First-principles data

Formula  Case  Method  Remark  Result
Ru(0001)-(2×2) with 0.25 ML of O in hcp sites  surface Ru atom (bonded to 9 Ru, and to I of the adsorbate; 1.2 Å below the adsorbate-free surface's top heavy atom; one of 5 alike) beside reacted TiI4 (split into ITi (on O and Ru) and 3 × I (on Ru)), θ = 0.99 nm⁻²  r2SCAN ΔSCF on r2SCAN+rVV10 geometries  its lab check passed, but had no case like this; other products may be lower  Ru 3d5/2 core-level binding energy relative to E$_F$ (calibrated against one experimental peak) 279.67 eV; E$_B$(Ru 3d5/2) − E$_B$(substrate Ru 3d5/2) -0.32 eV; initial-state contribution to the substrate-referenced ruthenium 3d5/2 binding-energy shift -0.27 eV; Ru 3d5/2 core-level shift from the substrate line (final-state part only) -0.05 eV
clean RuAl(110) slab  surface Ru atom (bonded to 6 Al and 4 Ru, and to Si of the adsorbate; level with the adsorbate-free surface's top heavy atom) beside reacted SiCl4 (split into Cl2Si (on Ru) and 2 × Cl (on Al and Ru)), θ = 1.00 nm⁻²  PBEsol ΔSCF on r2SCAN+rVV10 geometries  its lab check passed, but had no case like this; its calibration, in a metal, may not carry over; other products may be lower  Ru 3d5/2 core-level binding energy relative to E$_F$ (calibrated against one experimental peak) 279.01 eV